Computed values

Y4PTe2Se [P2/m] / r2SCAN+rVV10 / L* value: 58 / CIELAB a*: 4 / CIELAB yellow-blue coordinate b*: 6 / C* (CIELAB color): 7
orthorhombic Nb$_{14}$RuPd [Cmmm] / r²SCAN / N(E$_F$): 0.92 per eV per atom
rhombohedral YMgAu$_4$Al$_2$ [R-3m] / r²SCAN / spectral position of the reflectivity minimum: 440 nm / R$_{min}$ at the reflectivity dip: 54 %
NaCl-type baria / r²SCAN / average Bader volume of Ba: 25.0 Å3 / average Bader volume of O: 17.6 Å3